First-principles data

DFT (r2SCAN) predicts that the point defect Asᵢ× in As₂FeZr in P4/nmm (relative to the pure elements, supercell of 32 atoms) has a formation energy of 4.74 eV.

MS1 gives the point defect Va_Zr× (site 1 of 2) in InS₄Zr₂ in P2/m (relative to the pure elements, supercell of 28 atoms) (remark: doubtful: it includes the strain energy of another functional's geometry) a formation energy of 3.29 eV.

DFT (PBEsol) predicts that the point defect Va_C× (next to 3 Ti and 3 W) in C₄NTi₄W in R-3m (relative to the pure elements, supercell of 40 atoms) has a formation energy of -0.06 eV.

MACE-MPA-0 (machine-learned potential) predicts that the point defect Va_Te× (3-fold site) in BiO₄Te in Cc (relative to the pure elements, supercell of 24 atoms) has a formation energy of 5.68 eV.

optB88-vdW gives the point defect Va_Sn× in Ca₂SnZn in P4/mmm (relative to the pure elements, supercell of 32 atoms) (remark: doubtful: it includes the strain energy of another functional's geometry) a formation energy of 1.61 eV.

BEEF-vdW predicts that the point defect Mo_Se× in MoNbSeTe₃ in P3m1 (relative to the pure elements, supercell of 24 atoms) (remark: doubtful: it includes the strain energy of another functional's geometry) has a formation energy of 4.13 eV.

DFT (PBEsol) gives the point defect Va_Al× in Al₂As₂Sr in P6₃/mmc (relative to the pure elements, supercell of 40 atoms) (remark: doubtful) a formation energy of 2.53 eV.

DFT (r2SCAN) predicts that the point defect Va_Zr× in AlCuIrZr in F-43m (relative to the pure elements, supercell of 32 atoms) has a formation energy of 1.04 eV.

DFT (PBEsol) predicts that the point defect Va_Ge× (site 1 of 3) in Ge₄Ir₃La₂Zn in C222 (relative to the pure elements, supercell of 30 atoms) has a formation energy of 1.82 eV.

vdW-DF-C09 gives the point defect Seᵢ× in Se₅Te₂Zn₇ in R3m (relative to the pure elements, supercell of 42 atoms) (remark: doubtful: it includes the strain energy of another functional's geometry) a formation energy of 1.83 eV.

DFT-LDA gives the point defect Cᵢ× in AsSTh in P4/nmm (relative to the pure elements, supercell of 24 atoms) (remark: doubtful: it includes the strain energy of another functional's geometry) a formation energy of 2.74 eV.

DFT (r2SCAN) gives the point defect Va_O× (site 2 of 3) in HO₂RbS in C2/m (relative to the pure elements, supercell of 40 atoms) a formation energy of 2.91 eV.

DFT (r2SCAN) gives the point defect As_In× in As₂InSr₂ in Cc (relative to the pure elements, supercell of 30 atoms) a formation energy of 0.30 eV.

PET-MAD-S 1.6 (machine-learned potential) gives the point defect Ge_V× (site 3 of 4) in GeV₆W in Amm2 (relative to the pure elements, supercell of 32 atoms) a formation energy of 0.27 eV.

r2SCAN+rVV10 predicts that a neutral O vacancy (site 1 of 6) in BaLaZnNbO6 in P1 (40-atom cell, from the pure elements) has a formation energy of 5.79 eV.

DFT (PBEsol) predicts that the point defect Va_Bi× in BiHfTi in Pnma (relative to the pure elements, supercell of 24 atoms) has a formation energy of 2.19 eV.

DFT (PBEsol) gives a neutral Sc vacancy (6-fold site) in Sc5CuS8 in F-43m (28-atom cell, from the pure elements) (remark: doubtful) a formation energy of 7.87 eV.

DFT (r2SCAN) gives the point defect Ag_Sc× (8-fold site) in Ag₃PdSc₄ in P4/mmm (relative to the pure elements, supercell of 32 atoms) a formation energy of 0.78 eV.

hybrid DFT (HSE06) predicts that the point defect Va_In× (site 4 of 4) in ordered In₀.₅Ga₀.₁₂₅Al₀.₃₇₅N in Pm (relative to the pure elements, supercell of 32 atoms) (remark: doubtful: it includes the strain energy of another functional's geometry) has a formation energy of 6.37 eV.

DFT (r2SCAN) predicts that the point defect Pd_Sb× (4-fold site) in AgCa₂Pd₄Sb₃ in P-4m2 (relative to the pure elements, supercell of 30 atoms) has a formation energy of 1.51 eV.

AM05 gives a neutral Mg vacancy in CaMg4Ag2 in P42/mnm (28-atom cell, from the pure elements) (remark: doubtful: it includes the strain energy of another functional's geometry) a formation energy of 1.41 eV.

r2SCAN+D3(BJ) predicts that the point defect Va_S× (site 6 of 6) in Cd₄Hg₃S₆Se in R3m (relative to the pure elements, supercell of 42 atoms) has a formation energy of 2.17 eV.

r2SCAN+D4 gives a neutral P-on-N antisite in B2NP in P-4m2 (64-atom cell, from the pure elements) a formation energy of 1.38 eV.

DFT (r2SCAN) predicts that the point defect Va_N× in CrMo₂NPt in P4/mmm (relative to the pure elements, supercell of 30 atoms) (remark: doubtful) has a formation energy of 1.44 eV.

DFT (PBEsol) predicts that the point defect Va_Fe× in Fe₄Ge₂Hf in P4₂/mnm (relative to the pure elements, supercell of 28 atoms) (remark: doubtful) has a formation energy of 1.09 eV.

DFT (PBEsol) predicts that the point defect As_Al× (site 4 of 7) in Al₇AsP₆ in R3m (relative to the pure elements, supercell of 56 atoms) has a formation energy of 2.51 eV.

DFT-LDA predicts that the point defect Va_Cs× in ordered Cs₀.₅Rb₀.₅LaO₂ in P-6m2 (relative to the pure elements, supercell of 32 atoms) (remark: doubtful: it includes the strain energy of another functional's geometry) has a formation energy of 3.05 eV.

DFT (r2SCAN) gives the point defect Oᵢ× in Ba₃Bi₂FeO₉ in P-3m1 (relative to the pure elements, supercell of 30 atoms) a formation energy of 1.26 eV.

r2SCAN+SOC predicts that the point defect Va_Pt× (next to 10 Pt and 2 Te) in Pt₈Te in I4/mmm (supercell size: 27 atoms, chemical potential limit: Pt-rich) (remark: doubtful: it includes the strain energy of another functional's geometry) has a formation energy of -0.07 eV.

hybrid DFT (HSE06) gives the point defect Va_Ag× (site 1 of 5) in Ag₅In₃ in P3m1 (supercell size: 32 atoms, chemical potential limit: Ag-rich) (remark: doubtful: it includes the strain energy of another functional's geometry) a formation energy of 0.56 eV.

DFT (r2SCAN) gives the point defect N_P× (next to 4 Al) in Al₂In₂NP₃ in P3m1 (relative to the pure elements, supercell of 32 atoms) a formation energy of 0.27 eV.

hybrid DFT (HSE06) predicts that the point defect Bᵢ× in B₂Ba₂Pt₇Sr in C2/m (relative to the pure elements, supercell of 36 atoms) (remark: doubtful: it includes the strain energy of another functional's geometry) has a formation energy of 1.13 eV.